Calculated properties

amorphous AlF3, reaction Al* + pyridine(g) → Al(py)* (py = pyridine) at a top Al atom (originally bonded to 5 F), 1.39 nm² cell | r²SCAN+rVV10 (remark: not checked against measurements; one site of one small amorphous model) | ligand uptake energy (negative = exothermic): -1.31 eV